DFT results

Task: estimate the RPBE ΔSCF on r²SCAN+rVV10 geometries result for a surface Ir atom (bonded to 9 Ir, and to F of the adsorbate; 1.2 Å below the adsorbate-free surface's top heavy atom; one of 2 alike) beside intact adsorbed TiF4 on Ir(111)-(2×2)-O (θ = 1/4, fcc sites) (coverage 0.98 per nm²) (remark: its lab check passed, but had no case like this; partly dissociated, with a bond stretched by over 18%; a bond of the surface opens).
Answer: core-level Ir 4f7/2 binding energy (from the Fermi level, calibrated to one measured line) 60.59 eV and core-level Ir 4f7/2 binding-energy shift (relative to the substrate's own line) -0.21 eV